* monoclinic (P21/c) HfO2 with Gd on 6.25% of the cation sites and compensating vacancies on 1.56% of the O sites, clamped to the polar phase's (001) plane at +1% biaxial strain, in its own lowest orientation, one quasi-random Hf30Gd2O63 cell: PBEsol (remark: not checked against measurements) shortest cell edge in the pseudocubic setting 5.086 Å, pseudocubic lattice parameter bpc, with apc ≤ bpc ≤ cpc 5.254 Å, largest of the three pseudocubic cell lengths 5.299 Å
* polar orthorhombic (Pca21) HfO2 with Zr on 75% of the cation sites, with the dopants filling adjacent cation planes in turn, normal to the polar phase's c axis, stress-free, Zr24Hf8O64 cell: LDA (remark: not checked against measurements) direction-averaged optical permittivity 5.42
* gaseous TaMe, name: methyltantalum: binary-encounter-Bethe (BEB) theory on Hartree-Fock orbitals with an ωB97M-V threshold (remark: not checked against measurements; Hartree-Fock's electronic state may differ from DFT's) total electron ionization (EI) cross-section maximum 9.28 Å², electron energy at the peak of the ionisation cross section 58 eV
* F-substituted α-MoO3(010) (initially bare, 5.4 O replaced per nm², 2 F per replaced O), periodic surface cell, 1.29 nm² in area: HSE06//r2SCAN+rVV10 (remark: a rebuilt layer, which a real surface needn't reach; the slab may be too thin) surface-modification-induced change in vacuum level relative to the electrostatic potential at the slab center 0.05 eV
* the gas-phase dissociative electron attachment e⁻ + iPr-fmd → (CH3)2CHNCH + NiPr⁻, parent molecule: the neutral radical of the N,N'-diisopropylformamidinato ligand: PBE0-D3(BJ)//ωB97X-D3(BJ) (remark: not checked against measurements) thermochemical onset at 0 K 3.44 eV
* H–Ge(100)(2×1) with one Ge–H bond per dimer atom, band of the Ge-Cl stretch of Cl bonded to Ge (one mode per cell) at the reacting site after the step Ge-H* + HfCl4 → Ge-Cl* + HfHCl3, computational cell 1.3 nm² in area: PBEsol (remark: the product may have lower forms) band position (harmonic approximation) 371 cm^-1
* N-site-doped GaN (P63mc, [Si]/([Si]+[N]) = 2.78%, N_Si = 1.2×10²¹ cm⁻³), neutral dopants in a periodic supercell, undoped r2SCAN lattice parameters: r2SCAN (remark: not checked against measurements) mean linear strain ε_lin if the fixed-cell constraint were released 0.690 %, relative change in lattice parameter c on relaxing the cell 0.932 %, lattice strain perpendicular to the c axis upon cell relaxation 0.569 %, solute lattice expansion coefficient (linear strain per solute number density) 5.66 Å3, calculated lattice-strain component of ΔEg upon doping -0.151 eV
* the aqueous conversion of [RuOF4(OH)]⁻ (octahedral, singlet) to [RuOF4(OH)]⁻ (octahedral, triplet): r2SCAN-D4/SMD//B3LYP-D4 with no outer waters (remark: not checked against measurements) standard ΔG at 25 °C -4.7 kJ/mol
* In-Ga-Zn oxide (amorphous, 2:1:1 metal atomic ratio), O atom (bonded to 3 In and 1 Ga at 1.86 to 2.37 Å), pristine, quenched model 4: r2SCAN with semicore states (remark: such values missed their lab check; a learned potential made the glass; the sign means little, as η is near 1) NQCC C_Q for ¹⁷O 1.66 MHz
* orthorhombic (Pca2_1) HfO2(001) ferroelectric capacitor with Mo(110) electrodes at zero bias, 6-cation-layer film, bcc-Mo strained to the film lattice, abrupt monodomain model, polarization referenced to the cubic fluorite phase: RPBE on r2SCAN+rVV10 geometries (remark: the same calculation in HSE06 missed its lab check; the film is so thin that its interfaces distort its middle) Schottky barrier for electrons ΦBn (P away from the contact) 1.83 eV, φBn at the interface where P points from the film into the electrode 2.02 eV, p-type SBH (polarization away from the interface) 2.78 eV, φBp at the interface where P points from the film into the electrode 2.59 eV
* HfO2 in the amorphous state, one Ar atom, lowest-energy solute site in one amorphous cell, centred 2.24 Å from the nearest atom of the solute-free host, minimum solute–host separation r(Ar–O) = 2.58 Å: rev-vdW-DF2 on r2SCAN+rVV10 geometries (remark: not checked against measurements; a learned potential made the glass) solution energy E_sol (gas-phase reference, negative = bound) 1.59 eV
* borosilicate glass with four B to 15 Si (modelled as Si30B8O72), reaction Si-O + H2O → Si-OH + H-O of one molecule with one Si-O bond, at one 1.63 Å bond picked as typical, with the attacked Si bonded to 4 O, and the leaving O to 2 Si at an angle of 124° to the bond: transition-state theory on r2SCAN+rVV10 (remark: not checked against measurements; the glass is a bond-switching model; a higher saddle may lie on the way; no tunnelling or back reaction) log10 of the pre-exponential factor in s⁻¹ at 25 °C, including the zero-point contribution 12.7, intrinsic rate constant at 400 °C with the molecule in place at the bond (log10 of the value in s⁻¹) -2.0, log10 per-bond rate (s⁻¹, equilibrated with 1 bar of gas, 400 °C) -4.6, log10 of the pre-exponential factor in s⁻¹ at 400 °C, including the zero-point contribution 11.9, intrinsic rate constant at 900 °C with the molecule in place at the bond (log10 of the value in s⁻¹) 3.7, log10 per-bond rate (s⁻¹, equilibrated with 1 bar of gas, 900 °C) -0.4
* Cu (Fm-3m), freestanding 3.1 nm (111) film, slab of 15 atomic layers, ordered N adlayer (9 atoms/nm²) on the top surface, 300 K, transport along [10-1]: r2SCAN (remark: not checked against measurements; the adsorbed layer is unstable against desorbing as molecules) G_ball/W 33.0 G₀/nm, ballistic conductance per unit cross-sectional area 0.826 ×10¹⁵ S/m², bulk-normalized ballistic conductance per area 0.703, σ/σ_bulk in the constant relaxation time approximation with τ = τ_bulk 0.537, ballistic conductance normalised by that of the bare film for the same transport direction 0.708
* Ge⁺ + I + 2e⁻ channel of gas-phase GeI electron ionization: PBE0-D3(BJ)//ωB97X-D3(BJ) (remark: not checked against measurements) thermochemical onset at 0 K 10.80 eV
* (100) surface of Si0.5Ge0.5 in the 2×1 reconstruction with one H at each end of every dimer, etch step (*Ge)2(*SiH)GeH + Cl(g) → (*Ge)2(*SiH)Ge• + HCl(g) (Cl• taking H), simulation box with 1.22 nm² in-plane area: r2SCAN+rVV10 (remark: this method missed its lab check on barriers; a lower path may exist; no saddle was found; one random arrangement of the alloy; semilocal DFT tends to lower or remove radicals' barriers) activation energy relative to the start of the reaction path 0.00 eV, ΔE_overall (maximum of later-state minus earlier-state energy, incl. desorption) 0.23 eV
* unsupported slab model of β-Ga2O3(-201) built from 6 cation layers of the C2/m crystal, orientation referred to a 12.2 Å × 3.0 Å × 5.8 Å cell, 2×1 periodic cell, after adsorption of 6 H2O per 45 Å² on each face: r2SCAN+rVV10 (remark: not checked against measurements) mean Bader charge of the cations in cation layer 1, counted inward from the surface and averaged over the two faces 1.95 e, mean Bader charge of the cations in cation layer 2, counted inward from the surface and averaged over the two faces 1.96 e, mean Bader charge of the cations in cation layer 3, counted inward from the surface and averaged over the two faces 1.95 e
* interstitial Ti in amorphous WSi2, starting positions at the largest voids, after relaxation, mean over sites: RPBE on r2SCAN geometries (remark: the same calculation in r2SCAN missed its lab check; a learned potential made the glass; single hops understate the barrier to diffusion) Em of the easiest single hop 1.26 eV, solution energy at the easiest hop's saddle against bulk Ti 0.11 eV
* H3PO4 attack on a GeF3-OGe(OH)3 cluster representing GeO2 with Ge–O bond rupture in aqueous medium, extra explicit waters: 3, etchant: 1 M, mechanism: associative: r2SCAN-D4/SMD//B3LYP-D4 (remark: this method missed its lab check) ΔG(TS4) vs. separated reactants (Ge–O cleavage, 25 °C) -22.7 kJ/mol, Gibbs free energy of the product complex relative to the separated reactants at 25 °C -62.7 kJ/mol
* one Bi atom on a free-standing trigonal-prismatic (1H) WSe2 monolayer missing one Se atom from its upper face: rev-vdW-DF2 on r2SCAN+rVV10 geometries (remark: not checked against measurements) permeation barrier through the sheet from the upper side, relative to the adsorption site where the atom lands 7.41 eV, through-sheet diffusion barrier from below, starting at the landing site 4.74 eV
* H-terminated Si(001)-(2×1) except at the reaction site, reaction H2S(g) → SH* + H* (dissociative adsorption) at the two atoms of one dimer (bare Si and bare Si), slab model with a 2.36 nm² lateral cell: r2SCAN+rVV10 r(S-Si), bond formed, in the product geometry 2.16 Å, r(H-Si), bond formed, in the product geometry 1.49 Å
* gas-phase reaction BCl2(NEtMe) → BCl(NEtMe) + Cl: PBE0-D3(BJ) B-Cl internuclear distance to the outgoing ligand in the undissociated reactant 1.770 Å, summed Wiberg-Mayer bond order to the departing ligand 1.11, relaxed force constant of the breaking bond 321 N/m, net Bader charge on the leaving group in the reactant -0.72 e, unrelaxed electronic dissociation energy 506 kJ/mol
* interstitial F at the metastable form of the coincidence interface of Si-terminated NiSi2(111) with O-terminated α-quartz SiO2(0001), one solute atom per 0.88 nm², matched at 7:4 surface cells, rotated by 19.1°, SiO2 strained by 2.4% and 2.4%: PBEsol (remark: the same calculation in r2SCAN missed its lab check; an idealized interface, with no sites tried inside the SiO2; the partner has distorted; the clean interface may be only metastable; the fracture surfaces are metastable; the conductor would break within itself first; the bare oxygen-rich face may have a lower form) Rice-Wang embrittlement energy per solute atom, signed negative for embrittlers and positive for cohesion enhancers, solute ending up on the NiSi2 fracture surface -0.28 eV
* reaction Rh(acac)3* → Rh(acac)2* + acac* on Si-terminated MnP-type RhSi(011) (axes b < a < c) precovered with 2.5 N(CH3)2 per nm², 1.58 nm² cell, acac: acetylacetonate: harmonic transition-state theory on r2SCAN+rVV10//rev-vdW-DF2 (remark: the same calculation in rev-vdW-DF2 missed its lab check on clean surfaces' barriers; a lower path may have been missed; may be too fast, as any rise to the separated fragments isn't counted) log10(kf/s⁻¹) at 200 °C 1.6, log10(kf/s⁻¹) at 300 °C 3.1, log10(kf/s⁻¹) at 400 °C 4.2
* ordered Hf0.5Zr0.5O2 (Pc), interstitial Cu (Cu(i)) diffusion, an ordered alloy, path: the lowest for long-range travel along one line, charge +1: HSE06 (remark: a rival form or path lies close; not checked against measurements) lowest principal component of the activation elastic dipole tensor, transition state minus the orientation average of the ground state (positive if the crystal expands) -2.8 eV, second-largest eigenvalue of the migration dipole tensor P_sad − ⟨Pgs⟩, ground state averaged over its orientations, positive sign for dilation 1.9 eV, ΔP_max, largest principal elastic dipole of the transition state after subtracting the orientation-averaged ground-state dipole (positive for dilatation of the crystal) 14.0 eV
* 4H-SiC, C–N complex (C(Si)–N(C)), 4H polytype, charge +1, on the Si site with 4 C at 1.88 to 1.89 Å and the C site with 4 Si at 1.88 to 1.90 Å, atom: C with 3 C at 1.53 Å, part of the defect: r2SCAN ΔSCF (remark: such values missed their lab check) initial-state component of the C 1s XPS chemical shift, referenced to the mean of all carbon sites in the defect-free crystal 4.41 eV
* F-loss channel forming GeFI2⁻ in DEA to gaseous GeF2I2: CCSD(T)//ωB97X-D3(BJ) (remark: not checked against measurements) thermochemical onset at 0 K 1.27 eV
* reaction [Pd(H2O)4]²⁺ + NH3 ⇌ [Pd(NH3)(H2O)3]²⁺ + H2O in aqueous solution: r2SCAN-D4/SMD//B3LYP-D4 with 12 explicit outer waters (remark: the same calculation in ωB97M-V/SMD missed its lab check; the method's mean absolute error on like measurements is 1.9 log units; a structure keeps a stray imaginary mode) common logarithm of the equilibrium binding constant at 25 °C 10.2
* a-Al2O3 with an OH site density of 7.2 sites/nm², H2 adsorbed on a full inhibitor layer of ethanethiol (bound by EtSH + OH* → C2H5S* + H2O; 4.5 per nm²), supercell area 1.11 nm², p_gas = 10 Pa: transition-state theory on HSE06-D3(BJ)//r2SCAN+rVV10 (remark: r2SCAN+rVV10 missed its lab check on layers' densities and losses; one patch of a glass that a learned potential made; the slab has a lower form) log₁₀ of the equilibrium fractional surface coverage of the undissociated molecule at 250 °C, reactions excluded -7.8
* gas-phase reaction SbI3 → SbI2 + I: a collision-limit estimate on ωB97M(2)//PBE0-D3(BJ) (remark: not checked against measurements) maximum possible log10 k∞ at 200 °C, k∞ in s⁻¹ -5.1, maximum possible log10 k∞ at 300 °C, k∞ in s⁻¹ -1.2, maximum possible log10 k∞ at 400 °C, k∞ in s⁻¹ 1.5
* MoOI2 on Mo(111): rev-vdW-DF2 (remark: this method missed its lab check; a bond is so stretched that an adsorbate may be little more than its pieces) ΔE_ads (negative for stable adsorption) -7.35 eV, formation energy taking Mo(s), HI(g), H2O(g) and H2(g) as the reference states -6.40 eV
* a single Co adatom on Ta(110) with In in a quarter of its top layer: transition-state theory on RPBE with r2SCAN+rVV10's prefactor (remark: not checked against measurements; functionals disagree on its spin; the added element's arrangement is assumed) hopping rate per path in the easiest direction at 25 °C 1.2e-09 s⁻¹, hopping rate per path in the easiest direction at 100 °C 2.5e-05 s⁻¹, hopping rate per path in the easiest direction at 250 °C 2.1 s⁻¹, hopping rate per path in the easiest direction at 400 °C 1100 s⁻¹
* sinoite (Si2N2O), vacancy–H complex (V(Si)–H(i)), charge -3, C1 symmetry, local vibrational mode: the only one, mainly a stretch of O-H: HSE06 at r2SCAN's lattice (remark: rough, as the stretch pulls hard on its neighbours) harmonic wavenumber ν̃ 3222 cm^-1